r2SCAN predicts that Rb₄WS₅ (space group P2₁) has a net magnetic moment μ of 0.0 μ_B/atom.
r2SCAN+rVV10 gives α-Se₂Br₂ a modulus of rigidity (G) of 5 GPa and an E-modulus of 12 GPa.